Relaxed structures from a DFT study of the gas-phase ligand exchange PtF6 + Al(CH3)2Cl → PtClF5 + Al(CH3)2F

They can include metastable forms and fragments. Learned potentials proposed many of the starting structures.

The products' complex (1 Al, 2 C, 1 Cl, 6 F, 6 H and 1 Pt atoms, triplet), relaxed in ωB97X-D3(BJ):
17
pbc="F F F"
Pt -0.338 -0.254 -2.405
F 0.939 -0.955 -3.56
F -0.33 2.195 0.558
F 0.851 0.012 -0.785
F -1.598 -0.497 -3.772
F -1.58 0.37 -0.977
F -0.709 -1.97 -1.747
Al -0.382 0.537 0.47
C -1.01 -0.771 1.744
H -0.767 -0.527 2.789
H -2.106 -0.862 1.661
H -0.582 -1.76 1.512
C 1.84 0.654 1.848
H 1.398 1.131 2.726
H 2.334 1.285 1.105
H 2.074 -0.413 1.883
Cl -0.035 1.825 -3.049

The reactants' complex (1 Al, 2 C, 1 Cl, 6 F, 6 H and 1 Pt atoms, triplet), relaxed in ωB97X-D3(BJ):
17
pbc="F F F"
Pt 0.485 -0.483 -2.322
F 0.61 -1.82 -3.621
F -1.35 -0.738 -2.212
F 0.625 -1.633 -0.742
F 2.328 -0.34 -2.286
F 0.323 0.733 -3.687
F 0.354 0.804 -0.77
Al 0.4 -0.339 0.674
C -1.301 -0.891 1.402
H -1.464 -0.555 2.436
H -2.127 -0.51 0.779
H -1.36 -1.992 1.389
C 0.05 1.959 1.821
H 0.154 1.613 2.853
H 0.905 2.449 1.349
H -0.953 2.143 1.425
Cl 2.321 -0.399 1.513

The products' complex (1 Al, 2 C, 1 Cl, 6 F, 6 H and 1 Pt atoms, triplet), relaxed in ωB97X-D3(BJ):
17
pbc="F F F"
Pt 1.538 -0.257 -1.882
F 1.121 -0.504 1.922
F 1.931 1.099 -3.091
F 0.592 0.865 -0.486
F -0.134 -0.515 -2.69
F 2.315 -1.46 -3.093
F 0.896 -1.581 -0.536
Al 0.02 -0.433 0.679
C -0.805 1.739 1.882
H -1.12 1.242 2.803
H -1.565 2.054 1.162
H 0.185 2.199 1.85
C -1.825 -0.994 0.6
H -1.87 -2.073 0.38
H -2.346 -0.472 -0.22
H -2.383 -0.813 1.531
Cl 3.45 -0.096 -0.811
